GaKTe2 (space group #15) was studied in r²SCAN+rVV10, where its lowest Γ-point optical vibrational wavenumber equals -22 cm^-1 and its highest Γ-point phonon frequency including LO–TO splitting equals 233 cm^-1. SrGe3Si4 (space group #166) was studied in DFT-PBEsol, where its bulk modulus K equals 71 GPa. monoclinic strontium metaniobate was studied in r²SCANh, where its ε(0) equals 30.1. When it is measured, the static permittivity is 20.1 (ceramic, at 6.5 GHz). The (100) surface of NaAuS (space group Ccc2) was studied in DFT-PBEsol, where its E_surf equals 0.27 J/m^2. Within HSEsol, Tl2Hg4AlCl9 (space group P-1) is found to have a cell volume per atom of 32.3 A^3/atom. GaZnAsS (space group #25) was studied in r²SCAN+rVV10, where its bulk modulus K equals 76 GPa. Within hybrid DFT (HSE06), Al4Mg12Li4SiAs12 (space group #197) is found to have a calculated direct band gap of 1.31 eV and a mass per unit volume of 3.43 g/cm^3. the (100) L10 PtNi surface (space group #123) was studied in DFT (r2SCAN), where its work function equals 4.74 eV.